Simulation summary

1. MnTiSr2O6 [Fm-3m]: DFT-PBE (remark: doubtful) conduction-band effective mass 0.54 m₀
2. InFeBi2O6 [R3]: DFT-r2SCAN total magnetic moment per atom 0.50 μB/atom
3. In3SrKP4 [P-43m]: DFT-PBEsol (remark: without LO-TO splitting) highest-frequency Γ mode without LO–TO splitting 378 cm^-1
4. ZrO2 [P4_2/nmc], at p = 3 GPa: DFT-HSE06 calculated minimum direct band gap 5.829 eV; vs measured: ZrO2 (tetragonal, P42/nmc): smallest direct gap = 5.87 eV (film, nanostructure, 5 nm layers in Al2O3 nanolaminate, Al2O3 absorption subtracted, optical transmission and reflection)
5. TlCsCl3 [Pm-3m]: DFT-r2SCAN DOS within ~0.2 eV of EF 0.202 states/eV per atom
6. α-quartz GeO2 [P3_121]: DFT-PBE (remark: doubtful) ΔE (vs. Pbcn phase) -39.35 meV atom⁻¹
7. ordered Hf0.5Ti0.5GeO4 [I-4], using the HfZrGe2O8 cell parameters: DFT-PBEsol mean NN distance 1.849 angstrom, ⟨d⟩ from the Ti site to its 8 NNs 2.149 angstrom
8. ordered Mg0.25Cd0.75Te [Cm], ordering with Cm symmetry, 46% of pairs unlike: DFT-PBEsol atomic volume 34.0 Å^3/atom
9. VSc11As4P4 [P4/m]: DFT-PBE highest spin magnetic moment among all atomic sites 1.650 μB
10. AlMo2W [Ama2], uniaxial ε_[001] = +2.4%, ε⊥ = 0: MACE-MPA-0 (machine-learned potential) strain energy 11.00 meV atom⁻¹, axial stress under uniaxial loading (tensile positive) 9.147 GPa
11. ordered ZrSeTe0.25S0.75, atomically thin sheet: GFN1-xTB (tight binding) calculated energy band gap 0.73 eV
12. ordered Hf0.5Zr0.5SiO4 [I-4m2], (001)-plane biaxial strain: +1.6%, cell clamped out of plane: PBE0@PBE calculated energy band gap 7.41 eV
13. MoYSe3 [P3m1], ε_[11-20] = +1.5%, uniaxial: DFT (LDA) DOS within ~0.2 eV of EF 0.889 states/eV per atom, highest spin magnetic moment among all atomic sites 0.000 μB
14. VNbTi2O8 [Pmmm], (100)-plane biaxial strain: +2%, cell clamped out of plane: DFT-PBEsol total magnetic moment per atom 0.13 μB/atom
15. CdI2, sheet: rSCAN conduction-band effective mass 0.47 m₀
16. AlIn2SbAs2 [Imm2]: PET-MAD-S 1.6 (machine-learned potential) (remark: without LO-TO splitting) highest-frequency Γ mode without LO–TO splitting 330 cm^-1
17. chalcopyrite SnBeAs2, ε_[110] = +1%, uniaxial: PBE0@PBE calculated minimum direct band gap 1.930 eV
18. FeBiO3 [R3c], spin-paired calculation: DFT-PBE DOS within ~0.2 eV of EF 1.012 states/eV per atom
19. B5AlN6 [R3], ε_[0001] = +2%, uniaxial: GLLB-SC calculated minimum direct band gap 8.257 eV
20. GeTiO4 [P312], +0.5% (0001) biaxial strain: AM05 (remark: doubtful) hole effective mass (harmonic mean over directions) 2.376 m₀
21. RuCo2PdSi8 [P4/mmm], at 2 GPa: DFT-PBE DOS within ~0.4 eV of EF 0.325 states/eV per atom
22. MoNbN2 [P-6m2], at p = 2.5 GPa: DFT-PBEsol lowest optical phonon frequency at Γ (imaginary shown as negative) 188.1 cm^-1
23. Cu2In2HfSnO8 [Imm2]: SevenNet-l3i5 (machine-learned potential) atomic volume 13.2 Å^3/atom
24. ZrHfMgBaO6 [Pmmm]: DFT-PBEsol (remark: doubtful) hole effective mass (harmonic mean over directions) 1.365 m₀